We ran scalar-relativistic LDA on a free pair of neutral silver and bismuth atoms (lowest electronic state found, relative to the separate atoms) (remark: not checked against measurements) and found that its interaction potential at an internuclear distance of 0.9 Å is 518.9 eV, its interaction potential at an internuclear distance of 1 Å is 329.7 eV and its interaction potential at an internuclear distance of 1.1 Å is 213.4 eV.